DFT results

tetragonal MoMnB2 (I41md, no. 109) by DFT-PBE -> mean atomic volume 9.5 Å³/atom